DFT results

crystal & space group & functional & volumetric mass density [g/cm^3] & average nearest-neighbor distance ⟨dNN⟩ [angstrom] & a-axis lattice constant [angstrom] & length of lattice vector b [angstrom] & lattice parameter c [angstrom] & conventional unit-cell parameter β [°] \\
\hline
monoclinic CdPb3TeSe3 & No. 8 & DFT-PBE & 7.309 & 2.883 & 9.179 & 8.890 & 6.117 & 90.35 \\